DFT results

a 6-atom Al cluster on TiN(111), with a full layer of NH in the places of the next N
functional: r2SCAN+rVV10
remark: an idealized termination; this method missed its lab check; reactions weren't searched for, so a lower one may exist
energy of the surface-bond-breaking configuration relative to the lowest-energy intact configuration: -4.31 eV

Fe cluster (n = 5) deposited on α-cristobalite SiO2(101) with 4.9 Q³ (single) silanols per nm²
functional: r2SCAN+rVV10
remark: this method missed its lab check; reactions weren't searched for, so a lower one may exist
energy of the surface-bond-breaking configuration relative to the lowest-energy intact configuration: -1.67 eV